Simulation summary

Q: What does r2SCAN meta-GGA give for Er₈CoGa₃ in P6₃mc?
A: The electrons per atom (filled shells, Er 5d) is 2.1, the band centre from the Fermi level (filled shells, Er 5d) is -1.73 eV, the electrons per atom (filled shells, Co 3d) is 7.9, the band centre from the Fermi level (filled shells, Co 3d) is -1.68 eV, the electrons per atom (filled shells, Ga 4s) is 1.2 and the band centre from the Fermi level (filled shells, Ga 4s) is -6.51 eV.

Q: What does r2SCAN meta-GGA give for YMg3Rh4 in P4/mmm?
A: The electrons per atom (filled shells, Y 4d) is 2.3, the band centre from the Fermi level (filled shells, Y 4d) is -2.45 eV, the electrons per atom (filled shells, Rh 4d) is 8.7 and the band centre from the Fermi level (filled shells, Rh 4d) is -1.87 eV.

Task: estimate the r2SCAN+rVV10 result for CsTlVS₃ in P1̄.
Answer: electrons per atom (filled shells, Cs 5p) 6.0, band centre from the valence band top (filled shells, Cs 5p) -8.65 eV, electrons per atom (filled shells, Tl 6s) 1.9, band centre from the valence band top (filled shells, Tl 6s) -4.82 eV, electrons per atom (filled shells, Tl 6p) 1.0 and electrons per atom (filled shells, V 3d) 3.8

Task: estimate the r2SCAN meta-GGA result for SrTmCuSe₃ in Cmcm.
Answer: electrons per atom (filled shells, Tm 5d) 1.9, electrons per atom (filled shells, Cu 3d) 9.8, band centre from the valence band top (filled shells, Cu 3d) -1.94 eV, electrons per atom (filled shells, Se 4p) 5.0 and band centre from the valence band top (filled shells, Se 4p) -2.89 eV

Task: estimate the r2SCAN meta-GGA result for LuAlO₃ in Cmcm.
Answer: electrons per atom (filled shells, O 2p) 5.1 and band centre from the valence band top (filled shells, O 2p) -2.53 eV

Task: estimate the r2SCAN meta-GGA result for ZnGa₂AlAs₄ in I4̄2m.
Answer: electrons per atom (filled shells, As 4s) 1.5, band centre from the Fermi level (filled shells, As 4s) -10.44 eV, electrons per atom (filled shells, As 4p) 3.8 and band centre from the Fermi level (filled shells, As 4p) -2.33 eV

Task: estimate the r2SCAN meta-GGA result for RuAl5 in I4/mcm.
Answer: electrons per atom (filled shells, Ru 4d) 7.7, band centre from the Fermi level (filled shells, Ru 4d) -2.68 eV, electrons per atom (filled shells, Al 3p) 2.0 and band centre from the Fermi level (filled shells, Al 3p) -3.59 eV

Task: estimate the r2SCAN+U result for Ca₂CrRhO₆ in P2₁/c.
Answer: electrons per atom (filled shells, Cr 3d) 4.0, band centre from the Fermi level (filled shells, Cr 3d) -3.12 eV, electrons per atom (filled shells, Rh 4d) 6.9, band centre from the Fermi level (filled shells, Rh 4d) -3.95 eV, electrons per atom (filled shells, O 2p) 5.0 and band centre from the Fermi level (filled shells, O 2p) -3.36 eV

Task: estimate the r2SCAN+U result for Cu12Mo3O16(SO4)5 in Pm.
Answer: electrons per atom (filled shells, Cu 3d) 9.2, band centre from the valence band top (filled shells, Cu 3d) -3.26 eV, electrons per atom (filled shells, Mo 4d) 3.4, band centre from the valence band top (filled shells, Mo 4d) -4.17 eV, electrons per atom (filled shells, S 3p) 1.2 and band centre from the valence band top (filled shells, S 3p) -6.77 eV

Q: What does r2SCAN meta-GGA give for La3NiSiS7 in P1?
A: The electrons per atom (filled shells, S 3p) is 4.7 and the band centre from the valence band top (filled shells, S 3p) is -3.24 eV.

Task: estimate the r2SCAN+rVV10 result for RbBrCl3 in P1.
Answer: electrons per atom (filled shells, Rb 4p) 6.0, band centre from the valence band top (filled shells, Rb 4p) -9.01 eV, electrons per atom (filled shells, Br 4p) 4.9, band centre from the valence band top (filled shells, Br 4p) -2.11 eV, electrons per atom (filled shells, Cl 3p) 5.3 and band centre from the valence band top (filled shells, Cl 3p) -1.86 eV

Q: What does r2SCAN+rVV10 give for Tl₃Pr₃HfS₈ in R3̄m?
A: The electrons per atom (filled shells, Tl 6s) is 1.9, the band centre from the valence band top (filled shells, Tl 6s) is -4.34 eV, the electrons per atom (filled shells, Tl 6p) is 0.9, the electrons per atom (filled shells, Pr 5d) is 1.8, the electrons per atom (filled shells, Hf 5d) is 2.5 and the electrons per atom (filled shells, S 3p) is 4.7.

Q: What does r2SCAN meta-GGA give for NiRu₅Al₆ in Immm?
A: The electrons per atom (filled shells, Ni 3d) is 8.9, the band centre from the Fermi level (filled shells, Ni 3d) is -1.87 eV, the electrons per atom (filled shells, Ru 4d) is 7.7, the band centre from the Fermi level (filled shells, Ru 4d) is -2.11 eV, the electrons per atom (filled shells, Al 3p) is 2.0 and the band centre from the Fermi level (filled shells, Al 3p) is -3.76 eV.

Task: estimate the r2SCAN meta-GGA result for Ce₂Ru₂Sn in Cmmm.
Answer: electrons per atom (filled shells, Ce 5d) 2.4, band centre from the Fermi level (filled shells, Ce 5d) -2.48 eV, electrons per atom (filled shells, Ce 4f) 1.1, band centre from the Fermi level (filled shells, Ce 4f) -1.18 eV, electrons per atom (filled shells, Ru 4d) 7.3 and band centre from the Fermi level (filled shells, Ru 4d) -2.27 eV

Q: What does r2SCAN meta-GGA give for BaPtSi3 in I4mm?
A: The electrons per atom (filled shells, Ba 5p) is 5.9, the band centre from the Fermi level (filled shells, Ba 5p) is -13.05 eV, the electrons per atom (filled shells, Pt 5d) is 9.0, the band centre from the Fermi level (filled shells, Pt 5d) is -4.14 eV, the electrons per atom (filled shells, Si 3p) is 2.9 and the band centre from the Fermi level (filled shells, Si 3p) is -3.61 eV.

Task: estimate the r2SCAN meta-GGA result for MoRu₆Ga₅ in Immm.
Answer: electrons per atom (filled shells, Mo 4d) 4.8, band centre from the Fermi level (filled shells, Mo 4d) -3.77 eV, electrons per atom (filled shells, Ru 4d) 7.4, band centre from the Fermi level (filled shells, Ru 4d) -2.36 eV, electrons per atom (filled shells, Ga 4s) 1.0 and band centre from the Fermi level (filled shells, Ga 4s) -7.61 eV

Task: estimate the r2SCAN meta-GGA result for Ti₃CoNi₂ in P4/mmm.
Answer: electrons per atom (filled shells, Ti 3d) 2.9, band centre from the Fermi level (filled shells, Ti 3d) -2.28 eV, electrons per atom (filled shells, Co 3d) 7.8, band centre from the Fermi level (filled shells, Co 3d) -2.67 eV, electrons per atom (filled shells, Ni 3d) 8.8 and band centre from the Fermi level (filled shells, Ni 3d) -2.49 eV

Task: estimate the r2SCAN+rVV10 result for Cs₄GaI₅ in I4.
Answer: electrons per atom (filled shells, Cs 5p) 6.0, band centre from the valence band top (filled shells, Cs 5p) -7.59 eV, electrons per atom (filled shells, Ga 4s) 1.9, band centre from the valence band top (filled shells, Ga 4s) -3.11 eV, electrons per atom (filled shells, Ga 4p) 1.0 and electrons per atom (filled shells, I 5p) 5.6

Task: estimate the r2SCAN meta-GGA result for V₈C₇ in P4₃32.
Answer: electrons per atom (filled shells, V 3d) 3.8, band centre from the Fermi level (filled shells, V 3d) -3.49 eV, electrons per atom (filled shells, C 2p) 3.3 and band centre from the Fermi level (filled shells, C 2p) -4.68 eV

Q: What does r2SCAN meta-GGA give for K₂PbF₆ in P3̄m1?
A: The electrons per atom (filled shells, K 3p) is 6.0, the band centre from the valence band top (filled shells, K 3p) is -9.06 eV, the electrons per atom (filled shells, Pb 6s) is 0.8, the band centre from the valence band top (filled shells, Pb 6s) is -5.50 eV, the electrons per atom (filled shells, Pb 6p) is 0.7 and the band centre from the valence band top (filled shells, Pb 6p) is -2.31 eV.

Q: What does r2SCAN meta-GGA give for Sr₂Pd₄Zn₃Ga in P4̄m2?
A: The electrons per atom (filled shells, Ga 4p) is 2.5 and the band centre from the Fermi level (filled shells, Ga 4p) is -2.86 eV.

Task: estimate the r2SCAN meta-GGA result for CaY₅N₆ in C2/m.
Answer: electrons per atom (filled shells, Y 4d) 1.5, band centre from the Fermi level (filled shells, Y 4d) -1.52 eV, electrons per atom (filled shells, N 2p) 4.2 and band centre from the Fermi level (filled shells, N 2p) -1.22 eV

Task: estimate the r2SCAN meta-GGA result for Sr₂Ni₄GeP₃ in P4̄m2.
Answer: electrons per atom (filled shells, Ni 3d) 8.9, band centre from the Fermi level (filled shells, Ni 3d) -2.10 eV, electrons per atom (filled shells, Ge 4s) 1.6, band centre from the Fermi level (filled shells, Ge 4s) -8.78 eV, electrons per atom (filled shells, Ge 4p) 3.0 and band centre from the Fermi level (filled shells, Ge 4p) -3.52 eV

Q: What does r2SCAN+rVV10 give for WMo₂Te₆ in P3m1?
A: The electrons per atom (filled shells, Te 5p) is 4.1 and the band centre from the valence band top (filled shells, Te 5p) is -3.12 eV.